Task: estimate the r2SCAN+rVV10 result for HfO2:Sc (Pca2₁, 6.25% cation-site substitution, 1.56% of O sites vacant for charge balance) (ε_biax = +2%, (111) film, one Hf30Sc2O63 SQS, monodomain, axes: 1 long, 3 along P (P = 0 in fluorite)) (remark: not checked against measurements).
Answer: elastic constant C11 318 GPa, elastic constant C22 387 GPa, elastic constant C33 391 GPa, elastic constant C23 118 GPa, elastic constant C13 84 GPa and elastic constant C12 115 GPa

Task: estimate the PBEsol result for HfO2:Er (Pca2₁, 6.25% cation-site substitution, 1.56% of O sites vacant for charge balance) (ε_biax = +2%, (111) film, one Hf30Er2O63 SQS, monodomain, axes: 1 long, 3 along P (P = 0 in fluorite)) (remark: not checked against measurements).
Answer: elastic constant C11 294 GPa, elastic constant C22 362 GPa, elastic constant C33 363 GPa, elastic constant C23 111 GPa, elastic constant C13 82 GPa and elastic constant C12 108 GPa

Q: What does r2SCAN+rVV10 give for HfO2:Te (Pca2₁, Te on 6.25% of cation sites) (unstressed, one Hf30Te2O64 special quasi-random structure, single-domain, long axis labelled 1, positive 3 along the polarization relative to the fluorite parent phase) (remark: not checked against measurements)?
A: The elastic constant C11 is 389 GPa, the elastic constant C22 is 393 GPa, the elastic constant C33 is 387 GPa, the elastic constant C23 is 130 GPa, the elastic constant C13 is 118 GPa and the elastic constant C12 is 155 GPa.

Task: estimate the r2SCAN result for wurtzite Al0.75Sc0.25N alloyed with Ga at 8.33% of the cation sites ((0001) film, equibiaxial strain 0%, one SQS realization (Al32Sc12Ga4N48), single polarization domain) (remark: not checked against measurements).
Answer: elastic constant C11 327 GPa, elastic constant C12 145 GPa, elastic constant C13 125 GPa, elastic constant C33 257 GPa and elastic constant C44 103 GPa

Task: estimate the PBEsol result for wurtzite AlN alloyed with Nd at 25% of the cation sites (zero stress, one Al36Nd12N48 special quasirandom structure (SQS), single-domain) (remark: not checked against measurements).
Answer: elastic constant C11 247 GPa, elastic constant C12 118 GPa, elastic constant C13 105 GPa, elastic constant C33 256 GPa and elastic constant C44 67 GPa

Q: What does PBEsol give for wurtzite GaN alloyed with Sc at 37.5% of the cation sites (zero stress, one Ga30Sc18N48 special quasirandom structure (SQS), single-domain) (remark: not checked against measurements)?
A: The elastic constant C11 is 267 GPa, the elastic constant C12 is 136 GPa, the elastic constant C13 is 123 GPa, the elastic constant C33 is 206 GPa and the elastic constant C44 is 71 GPa.

Task: estimate the LDA result for GaN (wurtzite), Be content 8.33% and Ge content 8.33% of cation sites (zero stress, one Ga40Be4Ge4N48 special quasirandom structure (SQS), single-domain) (remark: not checked against measurements).
Answer: elastic constant C11 369 GPa, elastic constant C12 134 GPa, elastic constant C13 97 GPa, elastic constant C33 404 GPa and elastic constant C44 98 GPa

Task: estimate the PBEsol result for polar orthorhombic (Pca21) Hf0.25Zr0.75O2 with Ge on 3.12% of the cation sites (stress-free, one quasi-random Zr24Hf7GeO64 cell, single domain, axis 1 the long one and 3 along the polarization as counted from fluorite) (remark: not checked against measurements).
Answer: elastic constant C11 343 GPa, elastic constant C22 374 GPa, elastic constant C33 371 GPa, elastic constant C23 127 GPa, elastic constant C13 107 GPa and elastic constant C12 135 GPa